DFT results

RuScSi in Pnma was studied in r2SCAN meta-GGA, where its formation energy from the elements equals -0.9 eV/atom.

Within r2SCAN meta-GGA, PtSbAs in P2_13 is found to have a formation energy from the elements of -0.5 eV/atom.

Within DFT (PBEsol), cubic ZrMgF6 is found to have a formation energy from the elements of -3.7 eV/atom.

LiNi5O5F in P4/mmm was studied in r2SCAN+U, where its formation energy from the elements equals -1.5 eV/atom.

Ga3Co8Ta5 in Pm-3m was studied in r2SCAN meta-GGA, where its formation energy from the elements equals -0.3 eV/atom.

Within r2SCAN+rVV10, TlCuTe2 in I-42d is found to have a formation energy from the elements of -0.1 eV/atom. Measurements on TlCuTe2 (phase not stated) find a formation enthalpy of -72.6 kJ/mol (298 K, EMF).

ThTe3 in P2_1/m was studied in rev-vdW-DF2, where its formation energy from the elements equals -1.0 eV/atom.

YBC in Cmcm was studied in rev-vdW-DF2, where its formation energy from the elements equals -0.5 eV/atom.

Within DFT (PBE), HfBa3S5 in I4/mcm is found to have a formation energy from the elements of -1.9 eV/atom.

Ni4La8Br7 in C2/m was studied in r2SCAN meta-GGA, where its formation energy from the elements equals -1.3 eV/atom.

Within r2SCAN+rVV10, Al(OH)2F·2H2O in Imm2 is found to have a formation energy from the elements of -1.7 eV/atom.

Within r2SCAN meta-GGA, KCu2VS4 in Ama2 is found to have a formation energy from the elements of -1.0 eV/atom.

Within r2SCAN meta-GGA, BiLa4O4Br in C2/c is found to have a formation energy from the elements of -3.0 eV/atom.

WNbO5Cl in P2_1 was studied in r2SCAN+rVV10, where its formation energy from the elements equals -2.4 eV/atom.

Ca2AuBi in Fm-3m was studied in r2SCAN meta-GGA, where its formation energy from the elements equals -0.9 eV/atom.

Nb2BC in Cmcm was studied in r2SCAN meta-GGA, where its formation energy from the elements equals -0.7 eV/atom.

Within r2SCAN meta-GGA, AgPdSe2O8 in P-1 is found to have a formation energy from the elements of -0.5 eV/atom.

CoTiGe in P-62m was studied in DFT (PBE), where its formation energy from the elements equals -0.6 eV/atom.

Be5NiB in P4/mmm was studied in r2SCAN meta-GGA, where its formation energy from the elements equals -0.2 eV/atom.

Within r2SCAN meta-GGA, Lu2BeO4 in P21 is found to have a formation energy from the elements of -3.5 eV/atom.

Within r2SCAN+U+rVV10, W3Mo2Cl15 in R-3 is found to have a formation energy from the elements of -1.2 eV/atom.

Within r2SCAN meta-GGA, BiPdMn in F-43m is found to have a formation energy from the elements of -0.3 eV/atom.

VAgK2Se4 in Fddd was studied in DFT (PBE), where its formation energy from the elements equals -0.9 eV/atom.

Cu3Ra4TeO12 in R-3m was studied in r2SCAN meta-GGA, where its formation energy from the elements equals -1.7 eV/atom.

antifluorite Rb2O was studied in DFT (PBE), where its formation energy from the elements equals -0.9 eV/atom. In the lab, Rb2O (Fm-3m) shows a formation enthalpy of -78.9 kcal/mol (marked doubtful in source).

ThSbS in P4/nmm was studied in r2SCAN meta-GGA, where its formation energy from the elements equals -1.5 eV/atom.

NaNiN in P42/mmc was studied in r2SCAN+rVV10, where its formation energy from the elements equals 0.0 eV/atom.

Al5Lu3C6 in P3m1 was studied in r2SCAN+D3, where its formation energy from the elements equals -0.5 eV/atom.

CrCoO3 in R-3 was studied in r2SCAN+U, where its formation energy from the elements equals -1.8 eV/atom.

IrCo2Mn2Sb in P-3m1 was studied in r2SCAN meta-GGA, where its formation energy from the elements equals -0.2 eV/atom.

FeAgO2 in I-42d was studied in r2SCAN+U, where its formation energy from the elements equals -1.1 eV/atom.

Within DFT (PBE), CoCrP in Pnma is found to have a formation energy from the elements of -0.6 eV/atom.